According to DD-r2SCANH, a neutral vacant K site (site 2 of 3) in K3WO3F3 in R3 (calculated in a cell of 30 atoms) has a computed largest Eg near the Fermi energy of 4.862 eV, a computed E_LUMO − E_HOMO of 0.081 eV, a total magnetic moment per cell of 1 μ_B and a largest atomic spin magnetic moment of 0.318 μ_B. When undoped K3WO3F3 (monoclinic, Cm) is measured, the band gap is 4.3 eV (298 K).

At the DFT (PBEsol) level, NbMoCo4 in P-3m1 shows a formation enthalpy of -0.11 eV per atom.

According to hybrid DFT (HSE06), a neutral interstitial O atom in Pt2Ge in I4/mmm (calculated in a cell of 24 atoms) has a N(E) within ~0.4 eV of EF of 0.217 states/eV per atom.

At the HSE06+D3 level, a sheet of ZrPt2Se5Te in Cm (1 layer) shows an energy of cleavage of 0.27 J/m².

At the HISS+SOC level, the (110) surface of ReSeTe in F-43m (9.0 Å thick) shows a valence band maximum below the vacuum level of 5.18 eV.

At the HISS level, the (100) surface of Ti5ZnGa2 in I4/mmm (7.9 Å thick) shows a computed E_gap of 0.00 eV.

According to DFT (PBEsol), the (110) surface of Ti2MoFe in P4/mmm (6.4 Å thick) has a specific surface energy of 2.66 J/m².

According to DFT (PBEsol), GaAl6P3As4 in C2/m has a N(E) within ~0.4 eV of EF of 0.382 states/eV per atom.

At the hybrid DFT (HSE06) level, the (010) surface of Ga2V2O7 in C2/m (4.3 Å thick) shows a valence band maximum below the vacuum level of 5.84 eV.

According to r2SCAN+D3(BJ)-ATM, a neutral vacant Pt site (site 5 of 5) in ScPt12Sn3 in P4/mmm (32-atom supercell, referenced to the pure elements) has a formation energy E_f of 0.66 eV.

According to WC, the (100) surface of BaIr2GaSn in P4/nmm (6.6 Å thick) has a computed E_gap of 0.00 eV.

According to rVV10, BTeS in P-1 has a cell volume per atom of 25.9 Å³/atom.

At the B3LYP level, CaSO4 in I41/a shows a computed largest Eg near the Fermi energy of 8.499 eV and a computed E_LUMO − E_HOMO of 8.499 eV.

According to r2SCAN+rVV10, Co at the Ni position in Hf3NiSi3 in C2/m (substituted fraction x = 1/6) (remark: doubtful: it includes the strain energy of another functional's geometry) has an energy of substitution of 0.39 eV.

At the DFT (r2SCAN) level, B substituting for C in Hf3CP in Cmcm (1 in 6) shows an energy of substitution of 1.03 eV.

At the evGW@r2SCAN level, S at the O position (site 1 of 4) in CaGa4O7 in C2/c (substituted fraction x = 1/14) shows a computed largest Eg near the Fermi energy of 4.437 eV and a computed E_LUMO − E_HOMO of 4.437 eV.

At the TASK level, Sb at the Cd position (site 1 of 2) in MgCdTe2 in Cm (substituted fraction x = 1/12) shows a total magnetic moment per cell of 0.995 μ_B and a largest atomic spin magnetic moment of 0.336 μ_B.

According to DFT (r2SCAN), Cu substituting for Si in In2Si2O7 in C2/m (1 in 6) has a cell parameter a of 6.617 angstrom, a unit-cell parameter b of 8.693 angstrom, a unit-cell parameter c of 4.759 angstrom, an average nearest-neighbor distance at the 4-coordinate dopant site of 1.801 angstrom and a per-atom volume change ΔV/V0 of 1.371 %.

According to hybrid DFT (HSE06), Ti substituting for Zr (9-fold site) in Zr2Ni2Si3 in P21/m (1 in 8) has an energy of substitution of 1.09 eV.

At the DFT (PBEsol) level, the (001) surface of Ba2P in Fd-3m (16.4 Å thick) shows a specific surface energy of 0.32 J/m².

According to rev-vdW-DF2, Sb at the Al position in B2 RuAl in Pm-3m (dopant: Sb, 6.25%) has a N(E) within ~0.4 eV of EF of 0.709 states/eV per atom.

According to MS-B86bl, a neutral vacant Hf site (site 1 of 3) in Hf3Zr3CN5 in P3m1 (36-atom supercell, referenced to the pure elements) (remark: doubtful: it includes the strain energy of another functional's geometry) has a formation energy E_f of 3.06 eV.

According to hybrid DFT (HSE06), a neutral Sb vacancy in Ni2AuInSb in P3m1 (45-atom cell, from the pure elements) (remark: doubtful: it includes the strain energy of another functional's geometry) has a formation energy E_f of 2.69 eV.

According to BLYP, the (100) surface of TiMnSb in P4/nmm (8.1 Å film) (remark: doubtful) has a N(E) within ~0.2 eV of EF of 0.792 states/eV per atom, a spin polarisation in the vicinity of the Fermi level of -14.49 % and a largest atomic spin magnetic moment of 1.766 μ_B.

At the SCAN+rVV10 level, Ga substituting for B in LaOs2B2 in Fddd (1 in 12) shows a N(E) within ~0.4 eV of EF of 0.435 states/eV per atom.

According to hybrid DFT (HSE06), a neutral Au self-interstitial in CaAuAl in Pnma (calculated in a cell of 24 atoms) has a N(E) within ~0.4 eV of EF of 0.354 states/eV per atom.

According to DFT (LDA), Se substituting for As (site 1 of 4) in GaAl4NAs4 in Cm (1 in 20) (remark: doubtful: it includes the strain energy of another functional's geometry) has an energy of substitution of -0.20 eV.

According to EAM (force field), the (101) surface of PtAu5Ag4 in P4/mmm (11.3 Å film) has a specific surface energy of 1.23 J/m².

According to MACE-MPA-0 (machine-learned potential), SnPt3Te8 in P-3m1 has a formation enthalpy of -0.36 eV per atom.

According to HSE06+D3, a sheet of Bi2SSe2 in R3m (1 layer) has an energy of cleavage of 0.23 J/m².

At the MS0 level, a neutral Rh vacancy in Ru3Rh2CoAl6 in Immm (24-atom cell, from the pure elements) (remark: doubtful: it includes the strain energy of another functional's geometry) shows a formation energy E_f of 3.48 eV.

According to DFT (r2SCAN), Sc6Al2O in Fm-3m has a N(E) within ~0.4 eV of EF of 0.962 states/eV per atom, a Hill-averaged shear modulus GH of 50.87 GPa, a modulus of elasticity (Hill average) of 127.0 GPa, a C11 of 127.9 GPa, a C12 of 61.89 GPa and a C44 of 67.96 GPa.